Calculated properties

| compound | case | theory | remark | result |
|---|---|---|---|---|
| amorphous In-Ga oxide (In:Ga = 1:5) | Ga atom (bonded to 5 O; 3.98 Å from the defect) at interstitial H (charge +1; as a hydroxyl; nearest metals Ga at 2.4 Å, Ga at 2.5 Å, Ga at 2.9 Å, In at 3.0 Å and Ga at 3.1 Å) | DFT (r2SCAN) | such values missed their lab check; a learned potential made the glass; includes a lasting rearrangement of the glass | ⁷¹Ga quadrupole coupling C_Q (eQV_zz/h) -16.2 MHz; quadrupolar asymmetry parameter η_Q 0.39 |
| amorphous phase of In-Ga-Zn-O with 1:4:1 cation stoichiometry | Ga atom (bonded to 4 O at 1.77 to 1.86 Å), defect-free, quenched sample 6 | HSE06 on r²SCAN geometries | such values missed their lab check; a learned potential made the glass | ⁷¹Ga quadrupole coupling C_Q (eQV_zz/h) -22.3 MHz |